Simulation summary

* orthorhombic In2PdSc (space group Cmcm, #63), (0 0 1) surface, film thickness 10.9 Å: r²SCAN+D3(BJ)-ATM density of states within about 0.2 eV of the Fermi level 0.569 states/eV per atom
* hexagonal La3CSb (space group P6_3/mmc, #194): r²SCAN+SOC density of states within about 0.2 eV of the Fermi level 0.957 states/eV per atom
* Y2Pt6Si (space group R-3m): DFT-r2SCAN density of states within about 0.2 eV of the Fermi level 0.321 states/eV per atom
* monoclinic K2N2F (space group C2/m, #12), (0 1 0) surface, film thickness 7.6 Å: BLYP density of states within about 0.2 eV of the Fermi level 0.706 states/eV per atom